According to LAK on r2SCAN geometries, an O atom (bonded to 2 In, 1 Ga and 1 Zn; 2.79 Å from the defect) at interstitial H (charge -1; as a hydroxyl; nearest metals In at 2.5 Å, In at 2.7 Å, Zn at 2.8 Å, In at 2.8 Å and In at 3.1 Å) in amorphous InGaZnO4 with a low mass density of 5.24 g cm⁻³ (remark: such values missed their lab check; a learned potential made the glass; metals trap two of the electrons, and in HSE06 such forms are almost never as stable as charge +1; includes a lasting rearrangement of the glass) has a C_Q (e²qQ/h) of ¹⁷O of 2.67 MHz.
According to r2SCAN+rVV10//rev-vdW-DF2, the reaction CH3C(CH2)N* → CH2C(CH2)N* + H* on Ni/Si-terminated NiSi(111) (remark: the same calculation in rev-vdW-DF2 missed its lab check) has an activation energy (Ea) relative to the adsorbed reactant state of 1.15 eV.
According to HSE06, an Ir substitutional on Ta (IrTa) in B-tantalum(V) oxide (C2/c, #15) has a lowest charge state that is stable of -2 e.
At the r2SCAN on r2SCAN+rVV10 geometries level, an O atom (bonded to O and Si of the surface) of reacted atomic O (turned into HO2 (with OH from the slab, on Si)) on SiO2(101) (α-cristobalite, single SiOH: 4.9 nm⁻²) (adsorbate coverage of 0.61 per nm²) (remark: other products may be lower; less sure, as electrons probably drifted into a level that the hole pulls down) shows a net Bader charge of the core-ionized oxygen atom, core-hole charge included of -0.41 e and an adsorbate Bader electron gain in the core-hole state (overstates charge transfer) of 0.60.